Ti_{Ga} in alpha-gallium mononitride (charge 0, spin 1/2, about Cs symmetry, nucleus: Ga with 4 N at 1.94 to 1.96 Å, 3.23 Å from the atom with the most spin, mean of 2 alike) was studied in HSE (remark: the isotropic part lacks core polarization), where its isotropic hf interaction constant a of ⁶⁹Ga equals 43.5 MHz and its b(⁶⁹Ga) (axial hf term, A∥ = a + 2b) equals 2.12 MHz. Within r²SCAN, the Σ19 (331)[1-10] symmetric tilt grain boundary in rock-salt TiN is found to have a site-to-nucleus distance of the largest interstitial site of 1.98 Å. intact Si–O bond near the amorphous HfO2/amorphous SiO2 interface (1.3 Å into the amorphous SiO2 from interface 1, total charge 0, reaction: Si-O + H2 → Si-H + H-O) was studied in HSE06 + transition-state theory with a kT/h prefactor (remark: one path at one site in one model; not checked against measurements), where its log₁₀ of the forward reaction rate (s⁻¹) including zero-point energy at 125 °C equals -38.8 and its log₁₀ of the forward reaction rate (s⁻¹) including zero-point energy at 400 °C equals -17.4. Within PBE0-D3(BJ), gaseous MgCl(NHtBu) is found to have a Mg-Cl bond length (central atom to ligand) of 2.187 Å, a Mg-N bond length (central atom to ligand) of 1.884 Å, an IAO partial charge of the central Mg atom of 1.60 e and a central-atom Mg charge from Bader charge analysis of 1.69 e. wurtzite GaN alloyed with B at 16.7% of the cation sites ((0001) film at +2% biaxial strain, one quasi-random Ga40B8N48 cell, uniform polarization reversal through the layered hexagonal structure) was studied in GGA-PBEsol (remark: the same calculation in r2SCAN+rVV10 missed its lab check; real films switch at far lower fields), where its forward intrinsic coercive field (maximum-slope estimate from the switching path) equals 36.2 MV/cm and its homogeneous-switching coercive field from the path's steepest slope, backward equals 35.6 MV/cm. Interstitial H next to interstitial O in beta-Si3N4 in P63/m (net spin 0 μB at charge +1 and 1 μB at charge 0) was studied in HISS (remark: one charge is never the lowest (negative U); this method missed its lab check), where its (+1/0) thermodynamic transition level above the valence band edge equals 1.77 eV and its (+1/0) thermodynamic transition level below the conduction band edge equals 4.86 eV. Within PBE0-D3(BJ), the gas-phase reaction Y(OtBu)3 + H2O → Y(OH)(OtBu)2 + tBuOH (remark: not checked against measurements) is found to have a reaction enthalpy at 298 K of 9.0 kJ mol⁻¹ and a ΔS(298 K, 1 bar) for the reaction of 25 J/(mol K). The reaction Si-O + H2O → Si-OH + H-O of one molecule with one Si-O bond in amorphous-phase Al2SiO5 (at one 1.61 Å bond picked for a low transition state, with the attacked Si bonded to 4 O, and the leaving O to 1 Si and 1 Al at an angle of 122° to the bond, at the transition state) was studied in r2SCAN+rVV10 (remark: a learned potential made the glass; other bonds change too; the attacked bond doesn't fully break), where its magnitude of the imaginary frequency with all other glass atoms fixed equals 159 cm-1, its d(Si–O) between the attacked and leaving atoms equals 1.67 Å, its distance between the attacked Si and the O of the molecule equals 2.65 Å, its r(O_mol···H_transferred) equals 1.27 Å and its O···H distance (leaving atom to transferred atom) equals 1.16 Å. Within ωB97X-D3(BJ), gaseous Pt(PF3)2 (name: bis(trifluorophosphine)platinum) is found to have a ZPVE of 0.577 eV. Within rev-vdW-DF2, the elementary step SiH2F2* + * → SiHF2* + H* on tetragonal WSi2(112) with Si termination is found to have a Si-H separation at the saddle point for the dissociating bond of 1.69 Å, a ν_imag of the transition state (magnitude, slab frozen) of 78 cm-1, a net Bader charge of the adsorbate at the transition state of -0.34 e and a ZPVE correction to the forward barrier height of -0.04 eV. the gas-phase dissociation TaF5(NMe3) → TaF4(NMe3) + F was studied in r2SCAN-D4//ωB97X-D3(BJ) (remark: not checked against measurements), where its 0 K bond dissociation energy equals 6.35 eV. Within a collision-limit estimate on CCSD(T)//PBE0-D3(BJ), the gas-phase reaction WCl → W + Cl (remark: not checked against measurements; a ground state's spin is unsure) is found to have a log10 k∞ (s⁻¹), upper bound, 200 °C of -29.5, a log10 k∞ (s⁻¹), upper bound, 300 °C of -21.8 and a log10 k∞ (s⁻¹), upper bound, 400 °C of -16.4. Within r2SCAN+rVV10, polar o-Hf0.5Zr0.5O2 with 6.25% of the cations replaced by Sc and 1.56% of the O sites left vacant as compensation (stress-free, one quasi-random Hf15Zr15Sc2O63 cell, single domain, axis 1 the long one and 3 along the polarization as counted from fluorite) (remark: not checked against measurements) is found to have an elastic constant C11 of 380 GPa, an elastic constant C22 of 394 GPa, an elastic constant C33 of 392 GPa, an elastic constant C23 of 131 GPa, an elastic constant C13 of 116 GPa and an elastic constant C12 of 151 GPa. isolated Mo atom on substrate-free single-layer h-BN with a 21.8° misorientation tilt boundary of pentagons and heptagons having homonuclear N-N bonds was studied in RPBE on r2SCAN+rVV10 geometries (remark: the same calculation in r2SCAN+rVV10 missed its lab check; the highest hop lies on one face, not in the crossing), where its saddle-point energy for passing through, measured from the free-atom limit equals 0.87 eV and its energy at the through-sheet saddle point with respect to an adatom on the defect-free sheet equals 0.75 eV. Within detailed balance with unit sticking on optB88-vdW//rev-vdW-DF2, SiO adsorbed on Si-terminated MnP-type RhSi(011) (axes b < a < c) (remark: the same calculation in rev-vdW-DF2 missed its lab check on binding energies) is found to have a log10 of the desorption rate constant in s⁻¹ at 200 °C of -13.8, a log10 of the desorption rate constant in s⁻¹ at 300 °C of -8.5 and a log10 of the desorption rate constant in s⁻¹ at 400 °C of -4.8. Within harmonic transition-state theory on r2SCAN+rVV10//rev-vdW-DF2, *CH3CH → *CH2CH + *H over Rh(111) (remark: the same calculation in rev-vdW-DF2 missed its lab check on barriers; the slab's lower magnetic state isn't used) is found to have a base-10 logarithm of the forward reaction rate constant in s⁻¹ at 200 °C of 7.8, a base-10 logarithm of the forward reaction rate constant in s⁻¹ at 300 °C of 8.7, a base-10 logarithm of the forward reaction rate constant in s⁻¹ at 400 °C of 9.3 and a log10(k_rev/s⁻¹) at 300 °C, per site at unit coverages of 6.8. the gas-phase reaction SiH2(CH3)2 → Si(CH3)2 + H2 was studied in r2SCAN-D4//PBE0-D3(BJ) (remark: the same calculation in ωB97M-V missed its lab check on main-group barriers), where its activation enthalpy at 298 K (one step) equals 260.4 kJ mol⁻¹. gaseous ScCl3(OMe2) (name: trichloro(dimethyl ether)scandium) was studied in ωB97M-V//ωB97X-D3(BJ) (remark: not checked against measurements), where its vertical ionization energy equals 10.90 eV, its adiabatic ionization energy equals 9.96 eV, its electron affinity E(optimized neutral) − E(optimized anion) equals 0.69 eV and its vertical detachment energy (VDE) of the anion equals 1.42 eV. Within DLPNO-CCSD(T)/CBS//B3LYP-D4 plus ωB97M-V/SMD solvation, the aqueous cleavage of the Si-H bond of Si(SiH3)(PH2)(OH)-H (a cluster model of silicon with phosphorus) by HF (3 further explicit waters, etchant at 1 mol/L, an alternative to the lowest path found, associative path) (remark: this method missed its lab check; a structure keeps a stray imaginary mode) is found to have a Gibbs energy of activation at 25 °C taken as the largest increase from the reactants or any preceding minimum of 80.5 kJ mol⁻¹. Within DFT-LDA, wurtzite AlN co-doped with Be (12.5% of cation sites) and Si (12.5% of cation sites) (stress-free, one quasi-random Al36Be6Si6N48 cell) is found to have a static k value perpendicular to the c-axis at fixed strain of 8.67 and a static dielectric tensor component ε33 at fixed strain of 10.27. Within r²SCAN, the intrinsic fault in the (111) stacking of a random fcc Ir0.667Ru0.333 alloy (without segregation) (remark: this method missed its lab check) is found to have a SFE of 166 mJ/m². Within DD-PBE0 on HSE06 geometries, Si on Ga's site next to Zn on Ga's site in InGaZnO4 in P2/m (Ga and Zn ordered in rows, charge +1, spin 1/2, about C1 symmetry, nucleus: Zn with 5 O at 1.95 to 2.17 Å, part of the defect, 2.15 Å from the atom with the most spin) (remark: the isotropic part lacks core polarization) is found to have an a_iso(⁶⁷Zn) of -9.59 MHz and a b(⁶⁷Zn) (hyperfine convention A∥ = a + 2b) of 0.25 MHz. The reaction aniline → NHPh* + H* (by N-H scission, opening one of the surface's Si-O bonds) on amorphous SiO2 with a surface F density of 4.1 nm⁻² (1.45 nm² cell) was studied in rev-vdW-DF2//r2SCAN+rVV10 (remark: r2SCAN+rVV10 missed its lab check on barriers; one patch of a glass that a learned potential made; the slab has a lower form), where its activation barrier relative to the adsorbed state equals 1.24 eV and its energy of the transition state with respect to the separated reactants equals 0.65 eV. B_{i} in 4H-carborundum (net spin 0 μB at charge +3 and 1 μB at charge +2, in a metastable form at charge +2) was studied in r²SCAN, where its mass-weighted structural difference ΔQ = (Σ mi ΔR_i²)^½ between charge states +3 and +2 equals 2.67 amu^½ Å and its peak atomic displacement for the +3/+2 charge-state pair equals 0.68 Å.